First-principles data

formula, space group, theory, remark, energy of mixing from Mg3Hg2STe4 and Mg3Hg2SeTe4 in the R3m structure [meV/atom]
Mg6Hg4SeSTe8, Pm, WC, doubtful: it includes the strain energy of another functional's geometry, -0.928